{"compound": "alumina", "space_group": "Cm", "system": "neutral Al vacancy (V_Al), 30 atoms per supercell", "method": "LDA", "net spin moment of the cell [μB]": 3, "largest spin moment on one atom [μB]": 1.003}
{"compound": "LiPoO2Br (001) surface", "space_group": "P2_1/m", "system": "21.5 Å thick", "method": "r²SCAN", "electron affinity [eV]": 3.90}
{"compound": "Ta2Co3Cu3", "space_group": "Cm", "system": "(010) surface, 3.6 Å film", "method": "HISS", "net moment [μB per atom]": 0.29}
{"compound": "Sc2Sb2Se3Te3", "space_group": "Cm", "method": "PET-OMAD-S+D3(BJ) (machine-learned potential)", "bulk modulus [GPa]": 50}
{"compound": "TaWAu", "system": "(100)-cut slab, slab thickness of about 8 Å", "method": "GGA-PBEsol", "density of states within about 0.2 eV of the Fermi level [states/eV per atom]": 0.745}
{"compound": "MgZn2Te3", "space_group": "Cmc2_1", "method": "HSE", "calculated band gap [eV]": 2.40}
{"compound": "SrNiSiN", "space_group": "P4/nmm", "method": "PBEsol+DMFT", "largest lasting moment of a d shell in the paramagnet [μB]": 0.007, "largest instantaneous moment of a d shell [μB]": 0.708, "mass enhancement of the quasiparticles": 1.014}
{"compound": "Au8InSn2 (100) surface", "space_group": "C2/m", "system": "7.4 Å thick", "method": "r²SCAN", "remark": "doubtful: it includes the strain energy of another functional's geometry", "surface energy [J/m²]": 0.42}
{"compound": "antifluorite Li6CoO4", "system": "Cd-for-Li substitution (Cd_Li) (site 2 of 2), 1 out of 24", "method": "HSE", "calculated widest gap near the Fermi level [eV]": 1.885, "calculated gap between filled and empty levels [eV]": 1.057, "net spin moment of the cell [μB]": 11, "largest spin moment on one atom [μB]": 2.566}
{"compound": "FePd2O6", "system": "Pt-for-Pd substitution (Pt_Pd) in a sheet, 1 out of 8", "method": "r²SCAN", "remark": "doubtful: the cells may be in different spin or electronic states, so their differences needn't come from the stated change", "lattice constant a [Å]": 5.208, "height between the outermost atoms [Å]": 1.970, "mean distance from the doped site to its 6 nearest neighbours [Å]": 1.988, "change in area per atom [%]": -0.059}
{"compound": "BaMg2PtAu", "space_group": "I4mm", "method": "HSE", "density of states within about 0.4 eV of the Fermi level [states/eV per atom]": 0.351}
{"compound": "Mn4Co3Ni", "space_group": "I4/mmm", "method": "MEAM (force field)", "volume [Å³ per atom]": 11.4}